Calculated properties

Crystal; Symmetry; System; Method; Remark; Result
OH/H-terminated Si(100)-(2×1) (one of each per dimer, all OH on the same side of the dimer row); -; band of the Si-H stretch of SiH bonded to three Si (2 modes per cell) at the reacting site before the step O-H* + O-MoO2Cl* → (O)2MoO2* + HCl (earlier: MoO2Cl2 binds at O-H and loses Cl as HCl), slab model with a cell area of 1.2 nm²; rev-vdW-DF2; -; avg. bond length (stretching bonds) 1.505 Å
Ta5N6; P6_3/mcm, No. 193; migration of the Ca interstitial; RPBE on r²SCAN geometries; "not checked against measurements; a lower path may be missing; may be a little too low, as the path may rely on the cell's periodic images"; "migration energy along [001] 7.53 eV; transition-state solution energy of Ca, highest saddle, vs. elemental bulk Ca 8.08 eV"
aqueous Ge(OH)3-OGe(OH)3 + HF reaction (Ge–O cleavage, GeO2 cluster model); -; no further explicit waters, etchant at 1 mol/L, associative path; ωB97M-V/SMD//B3LYP-D4; this method missed its lab check; "electronic energy of the reactant complex relative to the isolated reactants -40.7 kJ mol⁻¹; electronic energy of the first saddle point (Ge–F bond making with H transfer) relative to the separated-reactant asymptote -2.6 kJ mol⁻¹; electronic energy of the intermediate (IM, adduct) relative to the separated-reactant asymptote -60.2 kJ mol⁻¹; ΔE(TS2, Ge–O cleavage + H transfer) vs. separated reactants 27.4 kJ mol⁻¹; electronic energy of the exit-channel complex relative to the separated-reactant asymptote -53.7 kJ mol⁻¹"
V_N + Cl near the Al2O3/Al0.25Ga0.75N(0001) interface; -; 1.5 Å from the Al2O3/Ga-face Al0.25Ga0.75N(0001) interface (interface 1), on the Al0.25Ga0.75N side; HSE; "one site in one model; the defect moves or rebonds away from this site; a lower state of another sort isn't counted; not checked against measurements"; binding energy relative to an isolated Cl atom (positive if bound) with the Fermi level at the valence band maximum of Al0.25Ga0.75N 0.54 eV
F-covered AlN(0001) (3 F per 4 topmost Al); -; "surface Al atom (bonded to 3 N, and to O of the adsorbate; 1.7 Å below the adsorbate-free surface's top heavy atom) beside intact adsorbed MeOH, coverage = 1.00/nm2"; r²SCAN on r²SCAN+rVV10 geometries; "the slab has an unscreened polarization field; a bond of the surface opens"; "ground-state QTAIM charge of Al 2.43 e; Bader charge on Al in the core-hole state, including the charge of the hole 2.74 e"
chlorine-on-oxygen substitutional defect in amorphous indium-gallium-zinc oxide (In:Ga:Zn molar ratio of 1:1:2); -; O site with In–O bonds of 2.04 and 2.17 Å and Zn–O bonds of 2.07 and 2.10 Å before substitution; HSE06 (relaxed in HSE06); "a learned potential made the glass; not checked against measurements; one site in one model; includes a lasting rearrangement of the glass"; "reaction energy for filling the oxygen vacancy with ½Cl2 (charge state 0 → +1, Fermi level at the CBM, negative if favorable) -2.17 eV; reaction energy for filling the oxygen vacancy with ½Cl2 (charge state +2 → +1, Fermi level at the CBM, negative if favorable) -3.56 eV"
amorphous In-Ga oxide (In:Ga = 1:1); -; "Ga atom (bonded to 4 O; 3.97 Å from the defect) at an O vacancy with one H 2.6 Å away (charge -1; as H on metal; the missing O was bonded to 2 In and 1 Ga; the metals nearest to the vacant site are Ga at 1.6 Å, In at 1.9 Å, In at 2.0 Å, Ga at 3.6 Å and In at 3.7 Å)"; r²SCAN; "not checked against measurements; a learned potential made the glass; metals trap two of the electrons, and in HSE06 such forms are almost never as stable as charge +1; without the cell's charged background, about 0.2 eV higher per unit of positive charge; with the core hole its sign may differ"; "initial-state ΔBE(Ga 1s) vs. the Ga mean in the defect-free film -0.01 eV; initial-state Ga 1s core-level binding energy shift relative to the same atom in the defect-free structure -0.07 eV"
hydroxylated (0001) surface of wurtzite ZnO with 5.6 bridging OH groups per nm²; -; C atom (bonded to O and 2 C) of intact adsorbed hexafluoroacetylacetone (enol), coverage = 0.92/nm2; PBEsol ΔSCF on r²SCAN+rVV10 geometries; "not checked against measurements; the slab has an unscreened polarization field; a bond of the surface opens"; ΔE_B(C 1s) vs. C bonded to O and 2 C in Hhfac(g) (heavy-neighbor distances 1.23, 1.43 and 1.54 Å) -4.65 eV
beta-trisilicon tetranitride; P6_3/m, No. 176; Si_N–Mg_Si complex, 3-fold Si-coordinated N site, mean distance 1.73 Å, total magnetic moment 1 μB for q = +2 and 0 μB for q = +1, metastable configuration for q = +2; r²SCAN + one-dimensional multiphonon theory with HSE06 coupling; "depends on where the coupling is taken; such values missed their lab check badly, and real capture can be far faster"; direct non-radiative multiphonon capture cross-section for holes at 300 K, defect initially in charge state +1 5.1e-19 cm²
OH adsorbed on Al/Cu-terminated η2-CuAl(001) (axes b < c < a); -; -; rev-vdW-DF2; this method missed its lab check; energy of formation from H2O(g) and H2(g) -1.44 eV
amorphous multicomponent oxide with In, Ga and Zn cations in a mole ratio of 3:2:1; -; O atom (neighbours Ga at 2.09 Å (which has 5 O), In at 2.12 Å (5 O), In at 2.13 Å (6 O), In at 2.24 Å (6 O)), no defects, quench #4, broadening = 1 eV, energy calibrated to expt. ZnO peak; LAK with a full core hole on r²SCAN geometries; "not checked against measurements; a learned potential made the glass"; "O K-edge XANES peak height (absolute cross section, peak 1 of 2) 1.12 Mb; maximum cross-section σ_max of O K-edge absorption peak 2 of 2 0.95 Mb"
TiN(100) surface without adsorbates; -; one impact of a neutral 50 eV Ar atom, normally incident, impact parameters 1.08 Å (N, at the top) and 1.12 Å (Ti, 0.2 Å below the top), 0 K, depth zero at the highest host atom, positive inward, negative outward; r²SCAN molecular dynamics; one trajectory, not a mean; "r(projectile–nearest atom) at t = 31.8 fs 1.82 Å; r(projectile–nearest atom) at t = 97.5 fs 2.34 Å; r(projectile–nearest atom) at t = 138 fs 2.98 Å; r(projectile–nearest atom) at t = 160.3 fs 3.45 Å; r(projectile–nearest atom) at t = 194.3 fs 4.58 Å"
one Pb atom on suspended single-layer 1H-MoTe2 with one O substituting for Te on the upper side; -; at the site where it settles coming from above; r²SCAN+rVV10; -; "net Bader charge of Pb 0.76 e; μ_Pb (Hirshfeld) 0.37 μ_B; net spin magnetization 2 μ_B; shortest Pb-O distance 2.28 Å; shortest Pb-Te distance 3.19 Å; shortest Pb-Mo distance 3.22 Å"
cubic diindium trioxide; -; O_i–H_i complex, spin-polarized, total moment 1 μB at charge state +2 and 0 μB at charge state +1, not the lowest-energy structure but a metastable one at charge state +2; HSE; "the pair isn't bound at some charges; such values missed their lab check"; "effective phonon energy ħΩ in charge state +2, along the +2/+1 configuration coordinate 31 meV; ΔE_rel at q = +1, initial geometry q = +2 1.61 eV; dimensionless Huang–Rhys coupling constant S for the defect relaxing in charge state +1 from its charge +2 geometry 37; effective phonon energy ħΩ in charge state +1, along the +2/+1 configuration coordinate 41 meV; emission linewidth at 0 K for electron capture by the +2 charge state 0.54 eV"
solid Al(hfac)(Me)2; -; molecular crystal, space group I41/a, 8 formula units per primitive cell, hypothetical packing copied from the In analogue, an ordered model of a disordered crystal; PBE0-D4//rev-vdW-DF2; the same calculation in rev-vdW-DF2 missed its lab check on differences between like compounds; "sublimation energy excluding zero-point and thermal contributions 55.2 kJ mol⁻¹; molar enthalpy of sublimation at T = 298 K, taken as the electronic sublimation energy minus 2RT 50.3 kJ mol⁻¹; DFT-D4 dispersion term in the electronic sublimation energy 67.8 kJ mol⁻¹"
aqueous oxidation of the Si-Si bond of SiH2-SiH2 in the ring SiH2(SiH2)5 (a cluster model of amorphous silicon) by peracetic acid; -; oxidation in a single elementary step, 1 molar etchant, 3 more waters included explicitly; ωB97M-V/SMD//B3LYP-D4; "this method missed its lab check; the change with temperature is unreliable"; "ΔG‡ at 80 °C (maximum rise in G from the reactants or any prior minimum) 127.9 kJ mol⁻¹; decadic logarithm of the Eyring–Polanyi rate per bond in s⁻¹ at 80 °C with etchant at 1 mol dm⁻³ -6.1"